First-principles data

We ran PBEsol on tetragonal Fe2 Mo1 Si1 [I4/mmm] and found that its unit-cell edge length a is 4.046 Å, its lattice parameter c is 5.717 Å, its ρ_calc is 8.365 g/cc, its ⟨d_NN⟩ is 2.477 Å and its mean Mo–neighbor distance (8 nearest neighbors) is 2.477 Å.